single Cu adatom at a close-packed step on Cu(100) with Ti in every other edge site by transition-state theory on RPBE with PBEsol's prefactor (remark: the same calculation in r2SCAN+rVV10 missed its lab check on barriers; the added element's arrangement is assumed) -> rate constant k(25 °C) per path for hops along the step's lower edge 1.4e+07 s⁻¹, rate constant k(100 °C) per path for hops along the step's lower edge 1.7e+08 s⁻¹, rate constant k(250 °C) per path for hops along the step's lower edge 3e+09 s⁻¹, rate constant k(400 °C) per path for hops along the step's lower edge 1.5e+10 s⁻¹
lone Pd adatom at an A-type step edge on the Pd(111) surface by transition-state theory on r²SCAN+rVV10 with PBEsol's prefactor (remark: this method missed its lab check on barriers; the slab's magnetism may be an artefact) -> rate constant k(25 °C) per path for hops along the step's lower edge 72000 s⁻¹, rate constant k(100 °C) per path for hops along the step's lower edge 2.5e+06 s⁻¹, rate constant k(250 °C) per path for hops along the step's lower edge 1.4e+08 s⁻¹, rate constant k(400 °C) per path for hops along the step's lower edge 1.4e+09 s⁻¹
single Rh adatom at an A-type step on Rh(111) with Ta in every other edge site by transition-state theory on RPBE with PBEsol's prefactor (remark: the same calculation in r2SCAN+rVV10 missed its lab check on barriers; the added element's arrangement is assumed) -> rate constant k(25 °C) per path for hops along the step's lower edge 0.00039 s⁻¹, rate constant k(100 °C) per path for hops along the step's lower edge 0.65 s⁻¹, rate constant k(250 °C) per path for hops along the step's lower edge 3000 s⁻¹, rate constant k(400 °C) per path for hops along the step's lower edge 330000 s⁻¹
single Ru adatom at a square-microfacet (A-type) step on Ru(0001) with Al occupying every third site along its edge by transition-state theory on r²SCAN+rVV10 with PBEsol's prefactor (remark: this method missed its lab check on barriers; the slab's magnetism may be an artefact; the added element's arrangement is assumed) -> rate constant k(25 °C) per path for hops along the step's lower edge 2.1e-09 s⁻¹, rate constant k(100 °C) per path for hops along the step's lower edge 4.3e-05 s⁻¹, rate constant k(250 °C) per path for hops along the step's lower edge 3.4 s⁻¹, rate constant k(400 °C) per path for hops along the step's lower edge 1800 s⁻¹
single tungsten adatom at a close-packed step of Ag(100) by transition-state theory on PBEsol with r²SCAN+rVV10's prefactor (remark: the same calculation in r2SCAN+rVV10 missed its lab check on barriers; the adatom is metastable, as it's lower once it enters or rearranges the surface) -> rate constant k(25 °C) per path for hops along the step's lower edge 3900 s⁻¹, rate constant k(100 °C) per path for hops along the step's lower edge 220000 s⁻¹, rate constant k(250 °C) per path for hops along the step's lower edge 2.2e+07 s⁻¹, rate constant k(400 °C) per path for hops along the step's lower edge 2.9e+08 s⁻¹
single Al adatom at a B-type step on Al(111) with Si in every other edge site by transition-state theory on r²SCAN+rVV10 (remark: this method missed its lab check on barriers; the added element's arrangement is assumed) -> rate constant k(25 °C) per path for hops along the step's lower edge 500000 s⁻¹, rate constant k(100 °C) per path for hops along the step's lower edge 1.2e+07 s⁻¹, rate constant k(250 °C) per path for hops along the step's lower edge 4.5e+08 s⁻¹, rate constant k(400 °C) per path for hops along the step's lower edge 3.4e+09 s⁻¹
single tungsten adatom at a close-packed step of Mo(110) by transition-state theory on RPBE with r²SCAN+rVV10's prefactor (remark: the same calculation in r2SCAN+rVV10 missed its lab check on barriers) -> rate constant k(25 °C) per path for hops along the step's lower edge 2.6 s⁻¹, rate constant k(100 °C) per path for hops along the step's lower edge 660 s⁻¹, rate constant k(250 °C) per path for hops along the step's lower edge 360000 s⁻¹, rate constant k(400 °C) per path for hops along the step's lower edge 1.2e+07 s⁻¹
single Ti adatom at a type-A step edge (square microfacet) of Ni(111) by transition-state theory on r²SCAN+rVV10 with RPBE's prefactor (remark: this method missed its lab check on barriers) -> rate constant k(25 °C) per path for hops along the step's lower edge 2.1e+08 s⁻¹, rate constant k(100 °C) per path for hops along the step's lower edge 1.5e+09 s⁻¹, rate constant k(250 °C) per path for hops along the step's lower edge 1.4e+10 s⁻¹, rate constant k(400 °C) per path for hops along the step's lower edge 4.9e+10 s⁻¹
single Ir adatom at a B-type step on Ir(111) with In in every other edge site by transition-state theory on RPBE with r²SCAN+rVV10's prefactor (remark: the same calculation in r2SCAN+rVV10 missed its lab check on barriers; the adatom is metastable, as it's lower once it enters or rearranges the surface; the added element's arrangement is assumed) -> rate constant k(25 °C) per path for hops along the step's lower edge 1.2 s⁻¹, rate constant k(100 °C) per path for hops along the step's lower edge 360 s⁻¹, rate constant k(250 °C) per path for hops along the step's lower edge 230000 s⁻¹, rate constant k(400 °C) per path for hops along the step's lower edge 8.3e+06 s⁻¹
single W adatom at a type-A step edge (square microfacet) of Pt(111) by transition-state theory on PBEsol (remark: the same calculation in r2SCAN+rVV10 missed its lab check on barriers; the adatom is metastable, as it's lower once it enters or rearranges the surface; the prefactor is assumed, and may be tenfold off) -> rate constant k(25 °C) per path for hops along the step's lower edge 3.9e-08 s⁻¹, rate constant k(100 °C) per path for hops along the step's lower edge 0.00041 s⁻¹, rate constant k(250 °C) per path for hops along the step's lower edge 16 s⁻¹, rate constant k(400 °C) per path for hops along the step's lower edge 5500 s⁻¹
single Co adatom at a B-type step on Co(0001) by transition-state theory on RPBE (remark: the same calculation in r2SCAN+rVV10 missed its lab check on barriers) -> rate constant k(25 °C) per path for hops along the step's lower edge 5.6e+06 s⁻¹, rate constant k(100 °C) per path for hops along the step's lower edge 7.5e+07 s⁻¹, rate constant k(250 °C) per path for hops along the step's lower edge 1.4e+09 s⁻¹, rate constant k(400 °C) per path for hops along the step's lower edge 7.4e+09 s⁻¹
a single Rh adatom at a close-packed step of Ta(110) by transition-state theory on r²SCAN+rVV10 with PBEsol's prefactor (remark: this method missed its lab check on barriers; the slab's magnetism may be an artefact) -> rate constant k(25 °C) per path for hops along the step's lower edge 840 s⁻¹, rate constant k(100 °C) per path for hops along the step's lower edge 65000 s⁻¹, rate constant k(250 °C) per path for hops along the step's lower edge 9.2e+06 s⁻¹, rate constant k(400 °C) per path for hops along the step's lower edge 1.4e+08 s⁻¹